compound  symmetry  theory  hyperbolic bandwidth [eV]  average interband dielectric loss factor ε″ over the 800–2500 nm band
tetragonal La2MgPd4Al3  P-4m2  r2SCAN meta-GGA  0.00  39